Calculated properties

## K$_{4}$ICl$_{3}$ [No. 221]
PBE+D3(BJ) results
enthalpy of mixing ΔH$_{mix}$ from the Fm-3m end members KI and KCl: 46.00 meV per atom